Simulation summary

CaSi$_{2}$Zn$_{2}$ (I4/mmm) was studied in PBEsol, at 300 K with vibrations, where its volume at 300 K with vibrations by PBEsol equals 17.82 Å³ per atom. Si$_{3}$Th$_{4}$ (I$\bar{4}$3d) was studied in PBEsol, at 300 K with vibrations, where its volume at 300 K with vibrations by PBEsol equals 25.40 Å³ per atom.